When the reaction Mg(PMe3)2* + 2 Cl* → Mg vacancy + MgCl2(PMe3)2(g) at a top Mg atom (originally bonded to 5 Cl) on (10-14) MgCl2 surface (periodic surface cell, 1.56 nm² in area) is calculated with rev-vdW-DF2//r²SCAN+rVV10 (remark: not checked against measurements; a state may be metastable), the desorption energy of the etching product is 2.35 eV. We ran r²SCAN+rVV10 on the reaction InH3* → In vacancy + InH3(g) at a top In atom (originally bonded to 6 F) on (01-12) InF3 surface (periodic surface cell, 1.17 nm² in area) (remark: not checked against measurements; a state may be metastable) and found that its desorption energy of the etching product is 2.90 eV. We ran ωB97M-V//r²SCAN+rVV10 on the reaction Hf(OCH3)4* → Hf vacancy + Hf(OCH3)4(g) at a top Hf atom (originally bonded to 6 F) on (100) HfF4 surface (periodic surface cell, 1.52 nm² in area) (remark: not checked against measurements; a state may be metastable) and found that its desorption energy of the etching product is 4.37 eV. We ran HSE06-D3(BJ)//r²SCAN+rVV10 on the reaction AlCl3(CO)2* + 3 H* (on O) → Al vacancy holding 3 H + AlCl3(CO)2(g) at a top Al atom (originally bonded to 3 O) on clean amorphous Al2O3 surface (periodic surface cell, 1.11 nm² in area) (remark: not checked against measurements; a state may be metastable; one patch of a glass that a learned potential made) and found that its desorption energy of the etching product is 2.31 eV.